We ran PET-MAD-S 1.6 (machine-learned potential) on AlPb (P4/mmm) (remark: doubtful: the cell and its end members may not have kept one structure) and found that its ΔE_mix vs. Fm-3m Pb and Fm-3m Al is 361.8 meV per atom.